Calculated properties

Formula & Space group & Case & Theory & Remark & Result \\
\hline
AlGa$_{3}$In$_{4}$P$_{8}$ & Cm & $\mathrm{V_{P}}$[0] center (next to 1 Al and 3 In), 32-atom supercell & r²SCAN & - & mean outward NN displacement Δr around the defect -0.193 angstrom; greatest distance moved by any host atom 0.321 angstrom \\
Ag$_{3}$IrY$_{4}$ (110) & P4/mmm & t$_{film}$ = 7.4 Å & vdW-DF-C09 & doubtful: it includes the strain energy of another functional's geometry & surface energy per unit area 1.43 J m⁻² \\